Computed values

compound	symmetry	system	theory	remark	result
HgB2GeO6	R-3	-1.5% biaxial strain in the (11-20) plane	HSE06+BSE	-	BSE refractive index at 589 nm 1.987
Cd4Sn3S7	Imm2, no. 44	on the lattice of Pb4Sn3S7	hybrid DFT (HSE06)	doubtful: a control may not isolate what it is meant to, or may not be quite as described	calculated energy gap 0.8 eV
orthorhombic AgCNS	-	+3% biaxial strain in the (001) plane	DFT (r2SCAN)	-	CBM effective mass 0.82 m₀
ordered In0.5Ga0.25Al0.25N	Amm2, no. 38	+1% uniaxial strain along [100]	hybrid DFT (HSE06)	-	calculated lowest direct bandgap 1.869 eV; median of the energy distribution of optical transitions 8.034 eV; strain-induced change in total energy 0.919 meV per atom; uniaxial stress (tension positive) 2.262 GPa
tetragonal YSi2	-	-	HISS	-	bulk modulus B 94 GPa
C4H12Si	Pnma, no. 62	at 6 GPa	DD-PBE0	-	calculated energy gap 9.7 eV
Sc2NiAl3	R-3m, no. 166	-	hybrid DFT (HSE06)	without LO-TO splitting	highest Γ-point phonon frequency 444 cm⁻¹
AgBiSiSe4	P1, no. 1	-	hybrid DFT (HSE06)	doubtful: the cells may differ in a second way, such as a distortion that only some of them made, so their differences needn't come from the stated change	calculated energy gap 1.5 eV